Computed values

When CaO (Fm-3m) (tensile axis ∥ [111], all other σij = 0) is calculated with DFT (r2SCAN) (remark: past the first instability in r2SCAN), the length of the most stretched Ca–O bond at 35% tensile strain is 2.705 angstrom, the length of the most stretched Ca–O bond at 37.5% tensile strain is 2.736 angstrom, the length of the most stretched Ca–O bond at 40% tensile strain is 2.768 angstrom, the length of the most stretched Ca–O bond at 42.5% tensile strain is 2.800 angstrom, the length of the most stretched Ca–O bond at 45% tensile strain is 2.834 angstrom and the length of the most stretched Ca–O bond at 47.5% tensile strain is 2.867 angstrom.